With HSE06, we obtain for a Ga monovacancy adjacent to B at the Ga position in hexagonal gallium(III) nitride (charge -2, spin 1/2, about C1 symmetry, nucleus: Ga with 4 N at 1.92 to 2.00 Å, 3.26 Å from the atom with the most spin) a ⁶⁹Ga quadrupolar coupling constant CQ of -7.41 MHz, a η of 0.85, a ∫(ρ↑ − ρ↓) dV over the atom's Voronoi cell of -0.002 electrons and a p-orbital spin population in the atom's PAW sphere of -0.001 electrons.